Calculations on HfW3 [P4/mmm] with PBEsol yield a single-crystal elastic constant C13 of 198.2 GPa, a single-crystal elastic constant C33 of 370.0 GPa, a single-crystal elastic constant C44 of 76.07 GPa, a ħω_p (directional average) of 7.633 eV, an in-plane Drude plasma frequency of 7.728 eV and a Drude plasma energy ħω_p along the c axis of 7.439 eV.

With r2SCAN, we obtain for ordered In0.2Ga0.4Al0.4As [I-4m2] a single-crystal elastic constant C13 of 51.65 GPa, a single-crystal elastic constant C33 of 108.7 GPa, a single-crystal elastic constant C44 of 51.75 GPa, a VRH Poisson's ratio of 0.256, a calculated Vickers hardness (empirical relation) of 6.208 GPa and a polycrystalline longitudinal elastic wave velocity vl of 5.140 km/s.

With HSE06, we obtain for RbTlBa2Cl6 [R3] a single-crystal elastic constant C13 of 13.43 GPa, a single-crystal elastic constant C33 of 17.91 GPa, a single-crystal elastic constant C44 of 7.09 GPa, a VRH Poisson's ratio of 0.352, a polycrystalline longitudinal elastic wave velocity vl of 2.725 km/s and a polycrystalline transverse sound velocity of 1.301 km/s.

Calculations on CdGaPSe [R3m] with PBEsol yield a single-crystal elastic constant C13 of 41.64 GPa, a single-crystal elastic constant C33 of 137.6 GPa, a single-crystal elastic constant C44 of 25.29 GPa, a VRH Poisson's ratio of 0.303, a polycrystalline longitudinal elastic wave velocity vl of 4.532 km/s and a polycrystalline transverse sound velocity of 2.408 km/s.

With PBEsol, we obtain for FrLuSe2 [R-3m] a single-crystal elastic constant C13 of 23.81 GPa, a single-crystal elastic constant C33 of 85.60 GPa, a single-crystal elastic constant C44 of 25.66 GPa, a VRH Poisson's ratio of 0.245, a polycrystalline longitudinal elastic wave velocity vl of 3.116 km/s and a polycrystalline transverse sound velocity of 1.812 km/s.

Calculations on HfMnAu4 [P4/mmm] with PBEsol yield a single-crystal elastic constant C13 of 130.4 GPa, a single-crystal elastic constant C33 of 256.6 GPa, a single-crystal elastic constant C44 of 61.37 GPa, a largest local spin magnetic moment μ_spin of 3.995 μ_B and a VRH Poisson's ratio of 0.367.

With PBEsol, we obtain for ZrRuPdGa [I-4m2] a single-crystal elastic constant C13 of 161.1 GPa, a single-crystal elastic constant C33 of 256.9 GPa, a single-crystal elastic constant C44 of 79.42 GPa, a ħω_p (directional average) of 4.634 eV, an in-plane Drude plasma frequency of 1.816 eV and a Drude plasma energy ħω_p along the c axis of 7.605 eV.

With rVV10, we obtain for PbCdSe2 [P3m1] a single-crystal elastic constant C13 of 19.95 GPa, a single-crystal elastic constant C33 of 71.26 GPa, a single-crystal elastic constant C44 of 4.24 GPa, a VRH Poisson's ratio of 0.392, a polycrystalline longitudinal elastic wave velocity vl of 2.608 km/s and a polycrystalline transverse sound velocity of 1.100 km/s.